Calculations on Co6PtNi (P-6m2, No. 187) (under uniaxial strain of -0.8% in the [0001] direction) with GGA-PBEsol yield a lattice parameter along the a axis of 5.041 Å, a lattice constant c of 3.999 Å, a theoretical density of 11.46 g/cm3, an average nearest-neighbour interatomic distance of 2.440 Å, a shortest Pt–neighbor distance in the first coordination shell of 2.518 Å and a longest center-to-vertex distance in the Pt coordination polyhedron of 2.521 Å.

Calculations on VRuO3 (R3c, No. 161) with GGA-PBEsol yield a net magnetic moment μ of 0.2 μB per atom.